Simulation summary

PET-MAD-S 1.6 (machine-learned potential) run on RuLiZn2 (Fm-3m) finished: V/N = 13.3 A^3/atom
evGW0@r2SCAN run on Sn2SrBaTe4 (P2/m) finished: calculated band gap = 1.79 eV
HSE06 run on Al4Ir5Ge (P4/mmm), +2% strain along [110], no Poisson relaxation finished: calculated band gap = 0.00 eV
r2SCAN run on Ru2PbO6 (P-31m) finished: heat of formation = -1.10 eV/atom
r2SCAN+D4 run on CdCaSi (Cmcm) finished: electronic density of states near the Fermi level (within about 0.4 eV) = 0.162 states/eV per atom
PBEsol run on AuRb3C4N4 (R3c) finished: V/N = 22.1 A^3/atom
r2SCAN run on dinickel boride (I4/mcm) finished: electronic density of states near the Fermi level (within about 0.2 eV) = 0.579 states/eV per atom
SOGGA11 run on SnInRhRu (F-43m) finished: B_0 = 152 GPa
r2SCAN run on InAgGeTe2S2 (C2) (remark: doubtful) finished: hole effective mass m_h* harmonically averaged over directions = 0.948 m₀
r2SCAN run on SnAgBaNaTeS3 (P1) finished: V/N = 28.0 A^3/atom
r2SCAN run on PtRhY (Imma), at the lattice parameters of LaRhPt finished: electron-phonon coupling constant λ = 0.701, conduction-electron mean free path at 300 K = 2.645 nm
r2SCAN run on Sn2ZnHgP4 (I-4) finished: hole effective mass m_h* harmonically averaged over directions = 0.122 m₀
r2SCAN run on SnV4O2Se (P-6m2) finished: ρ_calc = 6.871 g/cc, ⟨d_NN⟩ = 2.227 Å, a-axis length = 3.244 Å, unit cell dimension c = 11.49 Å, ⟨d⟩ from the O site to its 6 NNs = 2.053 Å
HSE06 run on L12 Pd3V, uniaxial strain ε = +1.5% along [111] (remark: not the ground state) finished: electronic density of states near the Fermi level (within about 0.2 eV) = 0.704 states/eV per atom, spin polarization ratio near the Fermi energy = 34.63 %, max. atomic spin moment m_s = 2.208 Bohr magnetons
r2SCAN run on Ge7S5Se2 (R-3m) finished: V/N = 20.3 A^3/atom
SevenNet-l3i5 (machine-learned potential) run on TlAgGeCl6 (P312) finished: G_H = 3.52 GPa, modulus of elasticity (Hill average) = 9.88 GPa, C11 = 29.80 GPa, C12 = 21.27 GPa, C13 = 12.29 GPa, C33 = 17.68 GPa